First-principles data

Mg2Cd2BeTe5 in R3m was studied in hybrid DFT (HSE06), where its calculated E_gap equals 2.28 eV.